Simulation summary

Q: What does r2SCAN-D4//ωB97X-D3(BJ) give for the gas-phase ion-pair formation e⁻ + InH2Br → InHBr⁺ + H⁻ + e⁻ (remark: not checked against measurements)?
A: The thermochemical threshold energy at 0 K is 9.46 eV.

Task: estimate the B2GP-PLYP-D3(BJ)//ωB97X-D3(BJ) result for the gas-phase dissociative ionization e⁻ + SiHMe2Cl → SiHMeCl⁺ + CH3 + 2 e⁻ (remark: not checked against measurements).
Answer: thermochemical threshold energy at 0 K 11.04 eV

Q: What does r2SCAN-D4//ωB97X-D3(BJ) give for the gas-phase dissociative electron attachment e⁻ + WCl5(OH) → WCl5⁻ + OH (remark: not checked against measurements)?
A: The thermochemical threshold energy at 0 K is -0.01 eV.

Q: What does B2GP-PLYP-D3(BJ)//ωB97X-D3(BJ) give for the gas-phase dissociative electron attachment e⁻ + MoO(acac) → Mo(acac) + O⁻ (acac: acetylacetonato) (remark: not checked against measurements; a ground state's spin is unsure)?
A: The thermochemical threshold energy at 0 K is 6.12 eV.

Task: estimate the PBE0-D3(BJ)//ωB97X-D3(BJ) result for the gas-phase dissociative ionization e⁻ + GeMeI → GeI + CH3⁺ + 2 e⁻ (remark: not checked against measurements).
Answer: thermochemical threshold energy at 0 K 12.56 eV

Q: What does PBE0-D3(BJ)//ωB97X-D3(BJ) give for dissociative ionization of gaseous GaH2(OH2) by electron impact to give GaH2 + H2O⁺ + 2 e⁻ (remark: not checked against measurements)?
A: The thermochemical threshold energy at 0 K is 12.78 eV.

Task: estimate the r2SCAN-D4//ωB97X-D3(BJ) result for dissociative electron ionisation of an isolated CF2BrI molecule into CFBrI⁺, atomic fluorine and 2 outgoing electrons.
Answer: thermochemical threshold energy at 0 K 12.49 eV

Q: What does ωB97M-V//ωB97X-D3(BJ) give for the gas-phase dissociative electron attachment e⁻ + InCl2(NMe3) → InCl(NMe3)⁻ + Cl (remark: not checked against measurements)?
A: The thermochemical threshold energy at 0 K is 2.32 eV.

Q: What does CCSD(T)//ωB97X-D3(BJ) give for the gas-phase ion-pair formation e⁻ + Zn(iBu) → Zn⁺ + iBu⁻ + e⁻ (remark: not checked against measurements)?
A: The thermochemical threshold energy at 0 K is 9.93 eV.

Q: What does B2GP-PLYP-D3(BJ)//ωB97X-D3(BJ) give for dissociative electron attachment to gas-phase RuI3 yielding I⁻ and RuI2 (remark: not checked against measurements)?
A: The thermochemical threshold energy at 0 K is -1.07 eV.

Q: What does PBE0-D3(BJ)//ωB97X-D3(BJ) give for the gas-phase dissociative ionization e⁻ + PtHMe3 → PtHMe2⁺ + CH3 + 2 e⁻ (remark: not checked against measurements)?
A: The thermochemical threshold energy at 0 K is 8.66 eV.

Q: What does r2SCAN-D4//ωB97X-D3(BJ) give for the reaction FeCl(CO)3(g) + e⁻ → Fe(CO)3⁺(g) + Cl⁻(g) + e⁻ (remark: not checked against measurements; a ground state's spin is unsure)?
A: The thermochemical threshold energy at 0 K is 7.71 eV.

Task: estimate the ωB97M-V//ωB97X-D3(BJ) result for the ionizing collision of an electron with a free NbBr3 molecule producing NbBr2 + Br⁺ + 2e (remark: not checked against measurements).
Answer: thermochemical threshold energy at 0 K 15.30 eV

Q: What does PBE0-D3(BJ)//ωB97X-D3(BJ) give for the gas-phase dissociative electron attachment e⁻ + Ta(O)Me → TaMe⁻ + O (remark: not checked against measurements)?
A: The thermochemical threshold energy at 0 K is 7.30 eV.

Task: estimate the PBE0-D3(BJ)//ωB97X-D3(BJ) result for the gas-phase dissociative electron attachment e⁻ + AlH3(NMe3) → AlH2(NMe3) + H⁻ (remark: not checked against measurements).
Answer: thermochemical threshold energy at 0 K 2.96 eV

Task: estimate the CCSD(T)//ωB97X-D3(BJ) result for the gas-phase dissociative electron attachment e⁻ + NiO → Ni + O⁻ (remark: not checked against measurements; some of this molecule's thresholds have a large triples correction).
Answer: thermochemical threshold energy at 0 K 2.68 eV

Task: estimate the ωB97M-V//ωB97X-D3(BJ) result for the gas-phase dissociative ionization e⁻ + YCl2(SMe) → YCl(SMe) + Cl⁺ + 2 e⁻ (remark: not checked against measurements).
Answer: thermochemical threshold energy at 0 K 18.42 eV

Task: estimate the r2SCAN-D4//ωB97X-D3(BJ) result for the ionizing collision of an electron with a free CBrI2 molecule producing CI2 + Br⁺ + 2e (remark: not checked against measurements).
Answer: thermochemical threshold energy at 0 K 14.38 eV

Task: estimate the PBE0-D3(BJ)//ωB97X-D3(BJ) result for the gas-phase ion-pair formation e⁻ + SiH3(NEt2) → SiH3⁻ + NEt2⁺ (rearranged) + e⁻ (remark: not checked against measurements).
Answer: thermochemical threshold energy at 0 K 7.40 eV

Task: estimate the r2SCAN-D4//ωB97X-D3(BJ) result for the gas-phase dissociative ionization e⁻ + Mo(EtCp)(CO) → Mo(CO)⁺ + EtCp + 2 e⁻ (remark: not checked against measurements).
Answer: thermochemical threshold energy at 0 K 10.46 eV

Q: What does r2SCAN-D4//ωB97X-D3(BJ) give for the gas-phase dissociative electron attachment e⁻ + cod → C8H11⁻ (SMILES [CH]1/C=C\CC/C=C\C1) + H (parent molecule: 1,5-cyclooctadiene) (remark: not checked against measurements)?
A: The thermochemical threshold energy at 0 K is 2.86 eV.

Q: What does PBE0-D3(BJ)//ωB97X-D3(BJ) give for the gas-phase dissociative electron attachment e⁻ + SiPh(OMe) → Si(OMe)⁻ + Ph (remark: not checked against measurements)?
A: The thermochemical threshold energy at 0 K is 3.01 eV.

Task: estimate the B2GP-PLYP-D3(BJ)//ωB97X-D3(BJ) result for the gas-phase dissociative ionization e⁻ + Mo(acac) → Mo⁺ + acac + 2 e⁻ (acac: acetylacetonato) (remark: not checked against measurements; a ground state's spin is unsure).
Answer: thermochemical threshold energy at 0 K 10.27 eV

Q: What does B2GP-PLYP-D3(BJ)//ωB97X-D3(BJ) give for the gas-phase dissociative electron attachment e⁻ + Zr(NCO)(OMe)3 → Zr(OMe)3⁻ + NCO (remark: not checked against measurements)?
A: The thermochemical threshold energy at 0 K is 5.11 eV.